Calculated properties

## Mg3BN3 (P4/mmm), +2% biaxial strain in the (001) plane, other dimensions held
PET-OMat-S (machine-learned potential) results
elastic strain energy: 7.049 meV per atom
mean biaxial stress (tension positive): 4.916 GPa

## Cu2HgSnSe2Te2 (No. 42), +1% uniaxial deformation along [010]
HSE06 hybrid DFT results
elastic strain energy: 0.493 meV per atom
σ (uniaxial, tension positive): 0.572 GPa

## FeScF6 (No. 148)
DFT-LDA results
remark: doubtful: it includes the strain energy of another functional's geometry
heat of formation: -3.2 eV per atom

## PdNi2InSb (No. 156), external pressure of 5 GPa
r2SCAN meta-GGA results
remark: without LO-TO splitting
top zone-centre optical mode: 287 cm^-1

## TiMoC (No. 166)
DFT (PBEsol) results
remark: without LO-TO splitting
top zone-centre optical mode: 693 cm^-1

## MoAg (No. 38)
DFT (PBEsol) results
density of states N(E) averaged over approximately EF ± 0.2 eV: 0.648 states/eV per atom
G_VRH: 65.21 GPa
VRH Young's modulus: 171.7 GPa
Hill-averaged Poisson ratio: 0.316
longitudinal sound speed in the polycrystalline material: 4.810 km/s
aggregate shear-wave velocity VS: 2.493 km/s

## YAlO3 (No. 62), -1.6% equibiaxial strain in (001)
DFT (PBEsol) results
remark: without LO-TO splitting
top zone-centre optical mode: 744 cm^-1

## LaRhAs (No. 194)
HSE06 hybrid DFT results
density of states N(E) averaged over approximately EF ± 0.2 eV: 0.795 states/eV per atom